Calculated properties

We ran r²SCAN+rVV10 on a free-standing (111) film of 3 cation layers cut from non-polar orthorhombic (Pbcn) ZrO2 (indexed on a 5.0 × 5.6 × 5.2 Å cell, bare) (remark: not checked against measurements; the Pbcn crystal isn't quite a minimum; it may have no barrier to the lower form; only metastable) and found that its surface stress along the cell's 7.22 Å edge (positive if tensile) is 4.09 N/m, its surface stress perpendicular to the cell's 7.22 Å edge (positive if tensile) is 2.98 N/m and its magnitude of the shear surface stress along the cell's 7.22 Å edge is 1.19 N/m.

We ran HSE06 on r²SCAN geometries on an O atom (bonded to 2 In and 2 Zn; 3.08 Å from the defect) at an O vacancy holding one H (charge -1; as H on metal; the missing O was bonded to 2 In, 1 Ga and 1 Zn; nearest metals In at 1.7 Å, Ga at 2.0 Å, In at 2.4 Å, Zn at 2.7 Å and Zn at 3.4 Å) in amorphous InGaZnO4 of low density (4.75 g/cm³) (remark: such values missed their lab check; a learned potential made the glass; it may ionize in a larger cell; metals trap two of the electrons, and in HSE06 such forms are almost never as stable as charge +1) and found that its quadrupole coupling C_Q of ¹⁷O is 1.99 MHz.

When the reaction Zn(tfac)2* → Zn vacancy + Zn(tfac)2(g) (tfac = trifluoroacetylacetonate) at a top Zn atom (originally bonded to 4 Cl) on ZnCl2(100) (δ polymorph) (1.82 nm² cell) is calculated with ωB97M-V//r²SCAN+rVV10 (remark: not checked against measurements; a state may be metastable), the desorption energy of the etch product is 1.93 eV.

We ran r²SCAN on r²SCAN+rVV10 geometries on a freestanding (110)-oriented rutile GeO2 (P42/mnm) film 6 cation layers thick (2×1 cell, bare, doped with 2 Sc for Ge and 1 O vacancy per 36 Å² cell, dopants in the outermost cation layer) (remark: not checked against measurements) and found that its solution energy (taking up bixbyite Sc2O3 and giving off rutile GeO2) is 0.158 eV per Sc and its change on doping in the vacuum-level step (face near the dopants minus far face) is -0.96 eV.

We ran r²SCAN on r²SCAN+rVV10 geometries on an O atom (in O4Ru; bonded to Ru, and to Si of the surface; one of 2 alike) of reacted RuO4 (turned into H2NO4Ru (with NH2 from the slab, on Si)) on amorphous Si2N2O with 1.7 NH2, 3.4 OH and 3.4 NH per nm² (coverage 0.85 per nm²) (remark: one small patch, and a learned potential made the glass; the surface is metastable, as it has a lower form; other products may be lower) and found that its range of the initial-state O 1s shifts over the like atoms (highest less lowest) is 0.26 eV.

When an O atom (neighbours Ga at 1.83 Å (which has 4 O), In at 2.19 Å (5 O), In at 2.21 Å (6 O), In at 2.58 Å (6 O)) in amorphous multicomponent oxide with In, Ga and Zn cations in a mole ratio of 2:1:1 (defect-free, quenched sample 5, 1 eV broadening, energy scale calibrated to ZnO's measured peak) is calculated with r²SCAN with half a core hole (remark: such values missed their lab check; a learned potential made the glass), the onset of the O K-edge absorption (where the cross-section reaches 0.25 Mb) is 532.06 eV, the centroid of the O K-edge absorption (over 528 to 548 eV) is 538.56 eV, the peak energy of the O K-edge absorption (1st of 3 peaks) is 534.0 eV, the peak energy of the O K-edge absorption (2nd of 3 peaks) is 538.3 eV and the peak energy of the O K-edge absorption (3rd of 3 peaks) is 541.8 eV.

When a Ga atom (neighbours O at 1.86, 1.89 and 1.90 Å; H at 1.54 Å; nearest metal Ga at 3.09 Å; 1.54 Å from the defect) at an O vacancy holding one H (charge -1; as H on metal; the missing O was bonded to 3 Ga; nearest metals Ga at 1.7 Å, Ga at 1.8 Å, Ga at 2.2 Å, In at 3.2 Å and Ga at 3.4 Å) in amorphous indium gallium oxide with an atomic In:Ga ratio of 1:5 is calculated with LAK on r²SCAN geometries (remark: such values missed their lab check; a learned potential made the glass; metals trap two of the electrons, and in HSE06 such forms are almost never as stable as charge +1), the quadrupole coupling C_Q of ⁷¹Ga is -15.4 MHz and the field-gradient asymmetry η is 0.88.

We ran rev-vdW-DF2//r²SCAN+rVV10 on the reaction H2S(g) → S(surface) + H2(g) on rearranged form of bare C54-TiSi2(001), after adsorbing 15.3 S per nm² (1.57 nm² cell) (remark: not checked against measurements; a rebuilt layer, which a real surface needn't reach) and found that its mean reaction energy (from zero up to this coverage) is -1.27 eV.

When CH adsorbed on Al-terminated Ni2Al3(10-11) is calculated with RPBE//rev-vdW-DF2 (remark: the same calculation in rev-vdW-DF2 missed its lab check), the formation energy (against CH4(g) and H2(g)) is 0.41 eV.

We ran HSE06 on r²SCAN geometries on a Zn atom (bonded to 4 O; 3.91 Å from the defect) at interstitial H (charge -1; as H on metal; nearest metals Ga at 1.6 Å, Ga at 2.0 Å, Ga at 2.5 Å, Ga at 3.1 Å and Zn at 3.4 Å) in amorphous gallium zinc oxide with an atomic Ga:Zn ratio of 2:1 (remark: such values missed their lab check; a learned potential made the glass; usually not the lowest form at this charge) and found that its quadrupole coupling C_Q of ⁶⁷Zn is 18.7 MHz.

We ran ωB97X-D3(BJ) on the product complex of the gas-phase silylation Sc(Me-amd)Cp2 + Si2H6 → Sc(SiH3)Cp2 + SiH3N(C(CH3)(NCH3))(CH3) (singlet; Me-amd: N,N'-dimethylacetamidinate) and found that its Sc-N distance (bond that the reaction breaks) is 2.38 Å, its Sc-N Mayer bond order (bond that the reaction breaks) is 0.33, its Si-Si distance (bond that the reaction breaks) is 3.51 Å, its Si-Si Mayer bond order (bond that the reaction breaks) is 0.04, its Sc-Si distance (bond that the reaction forms) is 2.70 Å and its Sc-Si Mayer bond order (bond that the reaction forms) is 0.82.

We ran r²SCAN on HSE06 geometries on La on Zr's site next to Ta on Hf's site in HfZrO4 (space group Pc) (polar orthorhombic phase, Hf and Zr in alternate (001) planes, charge -1, spin 1/2, about C1 symmetry, nucleus: Ta with 7 O at 1.93 to 2.30 Å, part of the defect and with the most spin) and found that its net spin on the atom (in its Voronoi cell) is 0.639 electrons.

We ran r²SCAN molecular dynamics on the recoil ejection of Br from the surface of (-111) facet of monoclinic HfO2 with an added HBr loading of 0.8 per nm² on the formerly bare surface (kick along the outward normal to the Br atom, which has 3 Br-Hf bonds to the surface and is outermost, 1.31 nm² cell at 0 K, one trajectory after a recoil of 5.594 eV) and found that its magnetic moment within the Br's atomic spheres (at 14.8 fs) is 0.00 μB, its magnetic moment within the Br's atomic spheres (at 29.8 fs) is 0.00 μB, its magnetic moment within the Br's atomic spheres (at 44.8 fs) is 0.00 μB, its magnetic moment within the Br's atomic spheres (at 62.8 fs) is 0.00 μB and its magnetic moment within the Br's atomic spheres (at 80.8 fs) is 0.00 μB.

We ran RPBE on a 6-atom Nb cluster on Rh(111) (unreacted with the surface) (remark: the same calculation in r2SCAN+rVV10 missed its lab check) and found that its energy of the heaped or upright form less the flat-lying form is 0.88 eV.

We ran HSE on platinum in an interstitial position (Pt_i) in In4AsP3 (space group P-43m, No. 215) (an ordered alloy) (remark: a lower state may be missing; this method missed its lab check on levels) and found that its zero phonon line (electron capture at charge +1) is 0.80 eV, its relaxation energy (electron capture at charge +1) is 0.24 eV, its mean phonon energy (electron capture at charge +1) is 25 meV, its lower bound on the Huang Rhys factor (electron capture at charge +1) is 9.8, its classical barrier to nonradiative capture (electron capture at charge +1) is 0.32 eV and its emission peak if radiative (electron capture at charge +1) is 0.56 eV.

We ran RPBE on grain-boundary diffusion of interstitial N along the Σ3 (112)[1-10] STGB of CsCl-type RuAl (remark: not checked against measurements) and found that its migration barrier (along [1-10]) is 1.74 eV, its migration barrier (along [11-1]) is 2.28 eV, its migration barrier in the easiest direction minus the bulk's is 0.10 eV and its migration barrier in the easiest direction minus the bulk's, plus the segregation energy is -0.86 eV.

When the reaction CH3N(CH2)CH2* → CH2NCH2* + CH3* on Al/Cu-terminated η2-CuAl(001) (axes b < c < a) is calculated with RPBE//rev-vdW-DF2 (remark: not checked against measurements), the reaction energy (each species adsorbed separately) is -0.43 eV.

We ran PBEsol on r²SCAN+rVV10 geometries on a shorted capacitor of polar (Pca21) Hf0.5Zr0.5O2 (001) between Mo(110) electrodes (8 cation planes thick, ordered alloy, bcc Mo strained to fit the film, abrupt single-domain model, polarization counted from cubic fluorite, with W in place of the metal of the electrode's first plane at its top interface, polarized away from the top interface) (remark: not checked against measurements) and found that its shift of the top interface's electron barrier from the unmodified interface's is -0.05 eV.

When one H2 molecule in silicon-rich hydrogenated amorphous silicon nitride (SiN:H) with 13% H (modelled as Si52N56H16) is calculated with r²SCAN on r²SCAN+rVV10 geometries (remark: not checked against measurements; the glass is a bond-switching model), the solution energy at the lowest site (from the free gas, negative if bound, median over 5 cells) is -0.01 eV.

When the sulfur–nitrogen complex (S_O–N_O) in monoclinic Ga2O3 (charge +3, on the O site with 3 Ga at 1.84 to 1.94 Å, atom: O with 1 S at 1.66 Å and 2 Ga at 1.93 to 2.26 Å, 1.7 Å from the defect) is calculated with r²SCAN ΔSCF (remark: such values missed their lab check), the core-level O 1s binding-energy shift (relative to the same site in the perfect crystal) is 2.56 eV, the core-level O 1s binding-energy shift (relative to the mean over O's sites in the perfect crystal) is 2.34 eV, the initial-state part of the O 1s shift (relative to the same site in the perfect crystal) is 2.81 eV and the final-state (screening) part of the O 1s shift (relative to the same site in the perfect crystal) is -0.25 eV.

We ran DD-RSH-CAM on a Pd atom occupying a Dy lattice site in C-type dysprosium(III) oxide (site 8a, first coordination shell 6 × O, average site–O distance 2.28 Å) (remark: less sure for a partly filled d or f shell; the host's gap may be too wide) and found that its transition level above valence band (-1/-2) is 4.95 eV, its transition level below conduction band (-1/-2) is 1.78 eV, its transition level above valence band (-2/-3) is 5.66 eV and its transition level below conduction band (-2/-3) is 1.06 eV.

We ran HSE on CF on S's site in free-standing monolayer 2H-WS2 (remark: a lower bound, as the guest's own compounds aren't counted; not checked against measurements) and found that its formation energy when neutral (W-rich, with C from graphite and F from F2 gas) is -0.46 eV and its formation energy when neutral (S-rich, with C from graphite and F from F2 gas) is 0.91 eV.

When Hf in solid solution in TaN (space group P-62m, No. 189) (rich limits set by the pure elements or spontaneous vacancies, ignoring other compounds) is calculated with optB86b-vdW on r²SCAN geometries (remark: the same calculation in r2SCAN missed its lab check; may not be converged with the cell's size; this route is in doubt), the equilibrium activation energy of diffusion by Ta vacancies, from its most stable site (Ta-rich) is 6.56 eV and the equilibrium activation energy of diffusion by Ta vacancies, from its most stable site (N-rich) is 3.88 eV.

When the TaO(OH)2-NHTaO(OH)2 + H3PO4 reaction in water (Ta–N cleavage, cluster model of an oxidized Ta nitride surface) (3 further explicit waters, etchant at 1 mol/L, an alternative to the lowest path found, a path on which the metal first binds the new group) is calculated with LC-ωPBE-D3(BJ)/SMD//B3LYP-D4 (remark: this method missed its lab check; the metal has fewer neighbors than in many solids, so may react far more easily than its film; the metal may hold too few waters; ωB97M-V's barriers on metals are below measured ones; forms with a further bridge, which can be much lower, were left out), the Gibbs energy barrier at 25 °C (largest rise from the reactants or any minimum reached first) is 61.7 kJ/mol.